Simulation summary

| compound | space group | method | result |
|---|---|---|---|
| calcium yttrium sulfide Ca$_2$YS$_3$ | P$\bar{3}$m1, #164 | DFT (PBEsol) | DOS near E$_F$ (about ±0.2 eV) 0.215 states/eV per atom; shear modulus (VRH average) 49.08 GPa; VRH Young's modulus 120.5 GPa; C11 136.4 GPa; C12 36.15 GPa; C13 48.99 GPa |
| ZrTiPd$_2$Cu$_2$In$_2$ | P$\bar{4}$m2, #115 | SevenNet-0 (machine-learned potential) | average volume per atom 16.8 A^3/atom |
| Ti$_2$AgGa intermetallic | Fm$\bar{3}$m, #225 | PBEsol+DMFT | maximum PM-phase persistent d-shell moment 0.329 μ_B; largest instantaneous d-electron local moment 1.695 μ_B; quasiparticle mass enhancement factor m*/m$_b$ 1.403 |
| potassium actinium yttrium selenide K$_2$AcYSe$_4$ | P2/m, #10 | DSH | calculated minimum direct band gap 3.793 eV |